Simulation summary

monoclinic LiSb₃O₈ (space group C2/c) by DFT-r2SCAN → shear modulus G 81 GPa, Young's modulus of elasticity 204 GPa
hexagonal Re₂Hf (space group P6₃/mmc), species: O2 by DFT-r2SCAN → energy released on O₂ uptake 10.33 eV per molecule, relative mass taken up as O₂ in the first step 3.4 %
tetragonal GaZn₃Sr(100) slab (space group I4̄m2) by DFT-r2SCAN → workfunction 3.7 eV
monoclinic CdAg₂SiTe₃S (space group Cm) by r²SCAN+rVV10 → volumetric mass density 5.64 g cm⁻³, formation energy ΔEcp relative to the most competing phases 63 meV per atom, atomization energy per atom 3.14 eV per atom
Ba2MgAsP (space group Cmc21) by DFT-r2SCAN → volumetric mass density 4.24 g cm⁻³, formation energy ΔEcp relative to the most competing phases 0 meV per atom, atomization energy per atom 3.65 eV per atom
rhombohedral TiScN₂(101̄4) slab (space group R3̄m) by r²SCAN+rVV10 → workfunction 2.5 eV
monoclinic AgSbSO₂F₆ (space group P2₁/c) by DFT-HSE06 → calculated energy gap 4.3 eV
tetragonal Nb₂Te (space group P4/nmm), scheme: MBD-FI, parts: layers by HSE06 without dispersion (on r²SCAN+D4's structures) → HSE06 interlayer binding energy without van der Waals correction 1.5 meV/Å^2
MAX-phase SnHf₂N, element: Sn by DFT-r2SCAN → ¹¹⁹Sn IS range over all sites 0.00 mm/s, ΔEQ(¹¹⁹Sn) 1.94 mm/s
CaGeO₃ garnet by r²SCAN+U, scaled to measurement → r²SCAN+U emission energy Eem of Mn²⁺ 1.96 eV
CrB-type HfAl (space group Cmcm) by DFT-r2SCAN → B0 124 GPa
NaBa3O (space group Amm2) by DFT-r2SCAN → volume 47 Å³/atom
Zr5Ge3 (space group P63/mcm), (0001) surface by DFT-r2SCAN (remark: on the ZrGe side of (0001), next to Ge and Zr) → r2SCAN energy of H₂ fragments coadsorbed on neighboring sites -1.54 eV
ZnBeSi2N4 (space group I-4), (100) surface by DFT-r2SCAN (remark: on (100), next to Si and Zn) → r2SCAN energy of H₂ fragments coadsorbed on neighboring sites -0.75 eV
Cu3SbTe4 (space group I-42m) by DFT-HSE06 → net magnetization 0.0 μ_B/atom
monoclinic GdS₂H (space group P2₁/c) by r²SCAN+rVV10 → net magnetization 0.0 μ_B/atom
tetragonal TiFeSbO₆ (space group P4₂nm) by DFT-HSE06 → calculated lowest direct bandgap 3.19 eV, volumetric mass density 5.50 g cm⁻³, formation energy ΔEcp relative to the most competing phases 15 meV per atom
Y5NiS4 (space group C2/m), (31-2) surface by the study of adsorption in HSE06+D4 (starting from r²SCAN's structures) → adsorption energy E_ads of CO calculated using HSE06 with the D4 dispersion correction -2.39 eV
monoclinic Hf₄S (space group P2/c) by DFT-r2SCAN → heat of formation -0.6 eV per atom
orthorhombic Ni₅Mn₃(221) slab (space group Cmmm) by DFT-r2SCAN → specific surface energy 2.2 J m-2
trigonal MoSeS (space group P3̄m1) by the study of doping limits (r²SCAN+rVV10, against HSE06's band edges) → n-type doping limit below the conduction band minimum -0.92 eV, EF − EV at the p-type doping limit -0.99 eV
tetragonal Ag₂SrGeSe₄ (space group I4̄) by DFT-HSE06 → calculated lowest direct bandgap 1.69 eV, calculated band gap including spin-orbit coupling 1.59 eV
orthorhombic Cu₆BiSe₆ (space group Pnma) by DFT-r2SCAN → calculated energy gap 0.0 eV
orthorhombic Hf₈Cr₈CuAg₇S₃₂ (space group Fmm2) by DFT-HSE06 (remark: the magnetic order is undecided) → maximum magnetic moment on an individual atom 2.88 Bohr magnetons, saturation magnetization 0.00 T, energy of the lowest non-ferromagnetic order relative to the ferromagnetic state -7 meV per magnetic atom
MgAs2O4 (space group P42/mbc) by DFT-HSE06 → calculated lowest direct bandgap 4.16 eV
hexagonal PbPdGd(101̄0) slab (space group P6̄2m) by DFT-r2SCAN → specific surface energy 1.0 J m-2
rhombohedral Cr₂Nb₂C₃ (space group R3̄m), no spin by r²SCAN+rVV10 → volumetric mass density 7.22 g cm⁻³, atomization energy per atom 6.59 eV per atom, N(EF) 0.484 per eV per atom
beta-Al₃Y (space group R3̄m) by DFT-PBEsol → shear modulus G 57 GPa, Young's modulus of elasticity 137 GPa
orthorhombic Y₈B₃₁C (space group Imm2), no spin by DFT-r2SCAN → heat of formation -0.6 eV per atom
orthorhombic CuSbSe(100) slab (space group Pnma) by r²SCAN+rVV10 → specific surface energy 0.5 J m-2
tetragonal Sn₂Ni₂Th(100) slab (space group P4/nmm), no spin by DFT-r2SCAN → workfunction 4.2 eV
monoclinic Al₂₂Mg₇O₄₀ (space group Cm) by DFT-r2SCAN → net magnetization 0.0 μ_B/atom